Calculated properties

r²SCAN+rVV10 run on Ba₂AuTeSe₅ (Cmc2₁, orthorhombic) finished: EFG Vzz (Au) = 24.1 ×10²¹ V/m², Au quadrupolar asymmetry parameter ηQ = 0.52, Au quadrupolar coupling magnitude = 319 MHz, highest zero-field quadrupole resonance frequency of the Au nuclei = 167 MHz
r²SCAN+U run on Na2Ni(SeO4)2·2H2O (P-1), at 300 K finished: median group velocity vg of the heat carriers in the most thermally resistive direction = 1.7 km/s, median τ of heat-carrying phonons along the direction of lowest κ = 4.6 ps
r²SCAN+rVV10 run on SrTeSe₂ (Pm, monoclinic) finished: daylight transmittance of a 10 nm film = 59 %
r²SCAN + spin-orbit coupling run on Co₃Se₈ (R3̄, rhombohedral) finished: MAE per unit volume = -0.097 MJ/m³, magnetocrystalline anisotropy (MCA) = -0.040 meV per magnetic atom
r²SCAN + spin-orbit coupling run on Fe2TiIn (P4/mmm) finished: MAE per unit volume = 2.18 MJ/m³, magnetocrystalline anisotropy (MCA) = 0.42 meV per magnetic atom, magnetocrystalline anisotropy field μ₀H_A = 8.0 T, magnetic hardness parameter κ = 2.41, upper bound on (BH)_max = 94 kJ/m³
r²SCAN+rVV10 with HSE06 band edges run on CuS (0001) deposited on HfS₂ (0001) (remark: this method failed a lab check: a barrier's change between two metals on one substrate) finished: electron injection barrier = 0.25 eV, hole injection barrier = 1.60 eV
r²SCAN + spin-orbit coupling run on CsS3 (P-1), holes finished: Seebeck coefficient S at T = 300 K and doping concentration 1e+21 cm⁻³ = 51 uV/K
r²SCAN+rVV10 with HSE06 band edges run on Bi2Te3 on MoS2 finished: conduction band offset of Bi₂Te₃ with respect to MoS₂ = -1.024 eV
r2SCAN run on YRh₂IrC (P4/mmm, tetragonal) finished: Ir quadrupolar coupling magnitude = 240 MHz, highest zero-field quadrupole resonance frequency of the Ir nuclei = 120 MHz
r2SCAN run on RbLiBiF₆ (P3̄1c, trigonal) finished: me* = 9.40 m_e
r²SCAN with HSE06 band edges run on BaSiO3 (P212121), Fe on Si's site finished: (2-/3-) triple acceptor level below the conduction band = 0.19 eV
r²SCAN with HSE06 band edges run on ordered In₀.₅Ga₀.₅N (Pmc2₁, orthorhombic), N self-interstitial (Nᵢ) finished: unpaired-electron count n_unp at a net charge of +3 = 0.00
r²SCAN+rVV10 run on Ti₅Si₃ (101̄0)/NiS (112̄0) interface finished: separation work = 3.85 J/m², shortest interfacial contact distance = 2.22 Å, contact potential difference Φ(Ti₅Si₃) − Φ(NiS) = -1.77 eV
r²SCAN+rVV10 run on AuVTe4 (P2/m), 197Au Mössbauer spectrum finished: quadrupole splitting ΔEQ of Au = 2.81 mm/s, EFG Vzz (Au) = 26.1 ×10²¹ V/m², Au quadrupolar asymmetry parameter ηQ = 0.33
r²SCAN + spin-orbit coupling run on TaMn₂Pt₃ (P4/mmm, tetragonal) finished: m_orb(Ta) for M ∥ c = -0.032 μ_B, m_orb(Mn) for M ∥ c = 0.023 μ_B, m_orb(Mn) for M ∥ [110] = 0.025 μ_B
r2SCAN run on a-Mn₀.₄₇Sc₀.₁₅Co₀.₁₄P₀.₂₄ (remark: a learned potential made the glass) finished: density ρ = 5.499 g/cm^3, mean coordination by solid-angle shells = 11.550, mean bond length by solid-angle shells = 2.704 Å, ΔE_form = -0.447 eV/atom
r2SCAN run on V₅Co (Cmmm, orthorhombic) finished: θCW = 74 K, total magnon bandwidth W_mag = 384 meV
r2SCAN run on F-terminated diamond (111) contacted by CaGe₂ finished: specific interface energy γi = -6.85 J/m²
r²SCAN with HSE06 band edges run on CaCN2 (R-3m), interstitial Ca, in the growth that favours it most (remark: further charges may be stable) finished: defect formation energy of the +1 charge state for EF at the valence band edge = -0.29 eV
r²SCAN+rVV10 run on BSeF (R3m) finished: root-mean-square displacement of B along one axis at 0 K = 0.060 Å, root-mean-square displacement of Se along one axis at 0 K = 0.042 Å, root-mean-square displacement of F along one axis at 0 K = 0.072 Å
r2SCAN run on ZnBeGe₂N₄ (I4̄, tetragonal) finished: hole effective mass including the polaron correction = 1.3 m_e
r²SCAN with HSE06 band edges run on Pd2Si on Cd2SeTe(001) (remark: this method failed a lab check: a barrier's change between two contacts on one III–V crystal; this method failed a lab check: a barrier's change between two nitrides or other such compounds on Si or Ge) finished: electron injection barrier = -0.02 eV
r²SCAN + spin-orbit coupling run on FeCuSb₂ (P3̄m1, trigonal) finished: MAE per unit volume = 0.74 MJ/m³, magnetocrystalline anisotropy (MCA) = 0.36 meV per magnetic atom
r2SCAN run on MnCoIr₂ (I4̄m2, tetragonal) finished: Mn quadrupolar asymmetry parameter ηQ = 0.32, EFG Vzz (Co) = 1.84 ×10²¹ V/m², Co quadrupolar asymmetry parameter ηQ = 0.52
r2SCAN run on sodalite-type Mg₄P₆N₁₂S, T = 300 K finished: phonon frequency at which cumulative κ_lat reaches 50% of the total = 76 1/cm, phonon frequency at which cumulative κ_lat reaches 90% of the total = 191 1/cm
r²SCAN + spin-orbit coupling run on CsMnIO6 (P312) finished: Mn orbital moment for magnetization along [0.04 0 1] = -0.015 μ_B, Mn orbital moment for magnetization along [1 0 −0.02] = -0.014 μ_B
r2SCAN run on CaPtAl₆ (P4/mmm, tetragonal) finished: EFG Vzz (Pt) = 6.30 ×10²¹ V/m², Pt quadrupolar asymmetry parameter ηQ = 0.00
HSE06 run on θ-alumina, Hf atom occupying an Al lattice site next to an O vacancy (Hf(Al)–V(O)) (remark: Hf_Al–v_O(+3) is lower with its parts further apart) finished: (3+/+) transition level above the valence band = 2.67 eV, (3+/+) transition level below the conduction band = 3.90 eV
r²SCAN with HSE06's shift run on a-Sb₀.₂₇Se₀.₇₃ finished: theoretical Tauc gap = 1.442 eV, refractive index at a wavelength of 1550 nm = 2.980
r²SCAN with HSE06 band edges run on SrV₂O₆ (strontium metavanadate) (C2/m, monoclinic), W atom occupying a vanadium lattice site (W(V)), growth conditions giving the lowest defect formation energy (remark: further charges may be stable; The perfect crystal gains by a distortion that a defect or a carrier set off in another calculation, so it is probably unstable at 0 K, and these numbers are for the undistorted form) finished: energy of defect formation with the Fermi level at the gap centre = -0.78 eV
HSE06 run on Mn(SO4)2 (P-1) finished: theoretical smallest valence-to-conduction band separation at the same k-point = 2.72 eV
HSE06 run on elpasolite Cs₂NaPuCl₆ finished: theoretical smallest valence-to-conduction band separation at the same k-point = 3.76 eV